At the DFT (PBE) level, orthorhombic NbPS (001) [Immm] (18.0 Å slab) shows a density of states within about 0.2 eV of the Fermi level of 0.427 states/eV per atom. According to DFT (PBEsol), tetragonal NbS₂ (100) [P4₂/mnm] (15.0 Å slab) has a density of states within about 0.2 eV of the Fermi level of 0.621 states/eV per atom. According to r2SCAN meta-GGA, B2 HfCo (110) (13.2 Å slab) (remark: not the ground state; doubtful) has a density of states within about 0.2 eV of the Fermi level of 0.502 states/eV per atom, a spin polarisation near the Fermi level of 20.61 % and a largest spin moment on one atom of 1.322 μB. According to DFT (PBE), monoclinic Ru₃Rh₄ (100) [C2/m] (4.5 Å slab) has a density of states within about 0.2 eV of the Fermi level of 1.598 states/eV per atom. At the DFT (PBEsol) level, tetragonal Ta₂Ga₃ [P4/m] shows a density of states within about 0.2 eV of the Fermi level of 0.477 states/eV per atom. At the DFT (PBEsol) level, fluorite-type CoSi₂ (111) [Fm-3m] (12.3 Å slab) shows a density of states within about 0.2 eV of the Fermi level of 0.516 states/eV per atom. According to r2SCAN meta-GGA, L12 TiZn₃ (111) [Pm-3m] (11.1 Å slab) has a density of states within about 0.2 eV of the Fermi level of 0.706 states/eV per atom. At the DFT (PBE) level, orthorhombic NbMo₂ (010) [Fmmm] (6.8 Å slab) shows a density of states within about 0.2 eV of the Fermi level of 1.053 states/eV per atom. At the r2SCAN meta-GGA level, CrAu3 [Pm-3m] shows a density of states within about 0.2 eV of the Fermi level of 0.322 states/eV per atom, a mean Fermi velocity of 6.446 10⁵ m/s, a spin polarisation near the Fermi level of -14.85 % and a largest spin moment on one atom of 3.999 μB. According to DFT (PBE), orthorhombic ordered NiGe₀.₅Si₀.₅ (110) [Pmm2] (6.9 Å slab) has a density of states within about 0.2 eV of the Fermi level of 0.370 states/eV per atom. According to optB86b-vdW, a slab model of the (100) surface of TaGa₂Al (~8 Å thick, outermost Al replaced by Sn) has a density of states within about 0.2 eV of the Fermi level of 0.366 states/eV per atom. According to DFT (PBEsol), tetragonal CrTiN₂ (110) [P4/mmm] (8.3 Å slab) has a density of states within about 0.2 eV of the Fermi level of 0.447 states/eV per atom, a spin polarisation near the Fermi level of 27.46 % and a largest spin moment on one atom of 2.555 μB. At the DFT (PBEsol) level, monoclinic Mn₂Fe₃ (001) [C2/m] (13.3 Å slab) shows a density of states within about 0.2 eV of the Fermi level of 1.143 states/eV per atom, a spin polarisation near the Fermi level of 34.34 % and a largest spin moment on one atom of 3.281 μB. At the MS2 level, gamma′-TaCo₃ (111) (10.4 Å slab) shows a density of states within about 0.2 eV of the Fermi level of 0.823 states/eV per atom. At the DFT (PBE) level, rhombohedral PtCoOSe (11-20) [R3m] (7.9 Å slab) shows a density of states within about 0.2 eV of the Fermi level of 0.659 states/eV per atom. At the DFT (PBEsol) level, tetragonal Ti₂ZrCN₂ (110) [I4mm] (8.7 Å slab) shows a density of states within about 0.2 eV of the Fermi level of 0.267 states/eV per atom. According to r2SCAN+D3(BJ), a 2D form of monoclinic PdTaNbS₆ [Cm] (2-layer slab) has a density of states within about 0.2 eV of the Fermi level of 0.121 states/eV per atom. According to DFT (PBE), a (001) film of PtAl (about 10 Å thick, with Ga for the outermost Al) has a density of states within about 0.2 eV of the Fermi level of 0.280 states/eV per atom. At the DFT (PBEsol) level, a slab model of the (110) surface of PtGa (~10 Å thick, outermost Ga replaced by Ge) shows a density of states within about 0.2 eV of the Fermi level of 0.391 states/eV per atom. At the DFT (PBE) level, epsilon-Au₃In shows a density of states within about 0.2 eV of the Fermi level of 0.304 states/eV per atom. According to r2SCAN meta-GGA, monoclinic Hf₆Al₂CN [C2/m] has a density of states within about 0.2 eV of the Fermi level of 0.465 states/eV per atom. At the vdW-DF-C09 level, the (010) surface of MgAgN [Pnma] (7.1 Å film) (remark: doubtful) shows a density of states within about 0.2 eV of the Fermi level of 0.180 states/eV per atom. According to DFT-LDA, fcc Co (110) (6.2 Å slab) has a density of states within about 0.2 eV of the Fermi level of 1.191 states/eV per atom, a spin polarisation near the Fermi level of -70.03 % and a largest spin moment on one atom of 1.780 μB. According to PW91, fcc Rh (111) (6.5 Å slab) has a density of states within about 0.2 eV of the Fermi level of 1.811 states/eV per atom.